r²SCAN gives Li substituting for Ag (14-fold site) in La4PdAg3 (P4/mmm) (1 in 12) an energy of substitution of 0.6 eV.
GGA-PBEsol predicts that Sn substituting for In in InBi (P-6m2) (1 in 18) (remark: doubtful) has an energy of substitution of 0.0 eV.
LDA predicts that a sulfur-on-selenium substitution in zinc iridium selenide ZnIr₂Se₄ (I4₁/amd, #141) (1-in-16 replacement) has an energy of substitution of -0.7 eV.
PET-MAD-S 1.6 (machine-learned potential) predicts that Sb substituting for Si (site 5 of 5) in Sn3Si5C6Ge2 (P1) (1 in 10) (remark: doubtful: the cells may differ in a second way, such as a distortion that only some of them made, so their differences needn't come from the stated change) has an energy of substitution of 2.0 eV.
r²SCAN gives a tantalum-on-molybdenum substitution (site 3 of 3) in intermetallic Mo₃Rh₅ (Amm2, #38) (1-in-12 replacement) an energy of substitution of -0.9 eV.
r²SCAN predicts that a gallium-on-silicon substitution (site 1 of 2) in Ta₂MoSi₂C₅ (P3m1, #156) (1-in-8 replacement) has an energy of substitution of 0.5 eV.
r²SCAN predicts that a chlorine-on-selenium substitution (site 2 of 4) in Cd₅Hg₃S₄Se₄ (R3m, #160) (1-in-12 replacement) has an energy of substitution of -0.3 eV.
GGA-PBEsol gives V substituting for Nb (site 2 of 4) in Nb4MoCN4 (P3m1) (1 in 16) an energy of substitution of 0.3 eV.
r²SCAN predicts that K substituting for Sr in SrAgSi (P63/mmc) (1 in 8) has an energy of substitution of 2.0 eV.
GGA-PBEsol gives a phosphorus-on-oxygen substitution (site 5 of 8) in magnesium cadmium zinc oxide MgCdZn₆O₈ (Pm, #6) (1-in-16 replacement) an energy of substitution of 4.5 eV.
r²SCAN predicts that a manganese-on-copper substitution (site 1 of 2) in intermetallic YbCu₂ (P6₃/mmc, #194) (1-in-24 replacement) (remark: doubtful) has an energy of substitution of 0.5 eV.
r²SCAN gives a cadmium-on-silver substitution in AgP₃O₈ (C2/m, #12) (1-in-4 replacement) an energy of substitution of 0.3 eV.
optB88-vdW gives a gold-on-zinc substitution in intermetallic Ba₃Pd₄Zn₄ (I4̄2m, #121) (1-in-12 replacement) (remark: doubtful: it includes the strain energy of another functional's geometry) an energy of substitution of -0.3 eV.
HSE06+D3(BJ) gives an antimony-on-selenium substitution (site 4 of 4) in Zr₃S₂Se₄ (P3m1, #156) (1-in-16 replacement) (remark: doubtful: it includes the strain energy of another functional's geometry) an energy of substitution of 2.9 eV.
HSE predicts that a titanium-on-zirconium substitution in zirconium ruthenium silicide Zr₄Ru₇Si₆ (Im3̄m, #229) (1-in-8 replacement) (remark: doubtful: it includes the strain energy of another functional's geometry) has an energy of substitution of 0.7 eV.
GGA-PBEsol gives Li substituting for Ge (6-fold site) in Sn2Ge3STe4 (Cm) (1 in 9) an energy of substitution of -1.6 eV.
r2SCAN+rVV10 gives a scandium-on-iron substitution in α-FeSi₂ (1-in-8 replacement) (remark: doubtful) an energy of substitution of 2.4 eV.
r²SCAN predicts that an iodine-on-tellurium substitution in zirconium ruthenium telluride Zr₆RuTe₂ (P31m, #157) (1-in-6 replacement) has an energy of substitution of 1.7 eV.
optB88-vdW predicts that Pt substituting for Al in B2 IrAl (Pm-3m) (1 in 16) (remark: doubtful: it includes the strain energy of another functional's geometry) has an energy of substitution of 2.7 eV.
SevenNet-0 (machine-learned potential) predicts that V substituting for Mn in MnPd5S (P4/mmm) (1 in 4) has an energy of substitution of 0.0 eV.
r²SCAN predicts that a strontium-on-yttrium substitution in intermetallic Y₂ZrRh₃ (P3̄m1, #164) (1-in-12 replacement) has an energy of substitution of 1.6 eV.
SevenNet-0 (machine-learned potential) predicts that O substituting for F in AgF3 (Im-3) (1 in 24) has an energy of substitution of 2.8 eV.
r²SCAN gives Sr substituting for K in KTe3O6F (R-3) (1 in 4) an energy of substitution of -0.5 eV.
MACE-MPA-0 (machine-learned potential) gives a boron-on-gallium substitution in chalcopyrite AgGaS₂ (I4̄2d, #122) (1-in-8 replacement) an energy of substitution of 1.4 eV.
HSE06+D3(BJ) gives Te substituting for S (site 2 of 3) in TiS3 (P21/m) (1 in 24) (remark: doubtful: it includes the strain energy of another functional's geometry) an energy of substitution of 1.0 eV.
HSE gives Re substituting for Sn in fluorite-type PtSn2 (Fm-3m) (1 in 16) (remark: doubtful) an energy of substitution of 2.9 eV.
MACE-MPA-0 (machine-learned potential) gives a sulfur-on-boron substitution in zirconium iron boride ZrFe₃B₂ (P6/mmm, #191) (1-in-12 replacement) (remark: doubtful: it relaxed to a cell whose proportions differ from the given one's by over 8%) an energy of substitution of 0.4 eV.
r²SCAN predicts that Sn substituting for Si in Ir2Si (Pnma) (1 in 8) has an energy of substitution of 2.3 eV.
r²SCAN predicts that an antimony-on-silicon substitution (site 2 of 2) in MgBeSi₂As₄ (I4̄, #82) (1-in-16 replacement) (remark: doubtful) has an energy of substitution of 1.4 eV.
MACE-MPA-0 (machine-learned potential) gives a rhodium-on-copper substitution in infinite-layer CaCuO₂ (1-in-8 replacement) an energy of substitution of 1.0 eV.
SevenNet-l3i5 (machine-learned potential) gives a ruthenium-on-iron substitution in intermetallic WFeCo₂ (P4/mmm, #123) (1-in-8 replacement) an energy of substitution of 0.2 eV.
HSE gives an indium-on-zinc substitution in intermetallic Ir₂Zn₂Ga (P4/mbm, #127) (1-in-12 replacement) an energy of substitution of 0.2 eV.